DFT results

HSE06+D3(BJ) gives a neutral Hf-site vacancy (site 2 of 2) in Hf3Se8Ti (space group P-3m1, no. 164) (36-atom cell, from the pure elements) (remark: doubtful: it includes the strain energy of another functional's geometry) a formation enthalpy of 9.22 eV.
TM gives a neutral Cu-site vacancy in Al2Co2Cu (space group I4/mmm, no. 139) (25-atom cell, from the pure elements) (remark: doubtful: it includes the strain energy of another functional's geometry) a formation enthalpy of 0.68 eV.